Simulation summary

When an ordered monolayer of the alcohol C12H26O (R-OH → RO* + H*, R = dodecyl, H* on a surface anion) on bare tetragonal SrTiO3(001), TiO2-ended (4.95 molecules per nm², 3 per cell) is calculated with BEEF-vdW on rev-vdW-DF2 geometries (remark: not checked against measurements; protons moved, so the layer isn't quite the equation's product), the ΔE_rxn per molecule (vs uncoated surface + gas, negative if favourable) is -1.79 eV.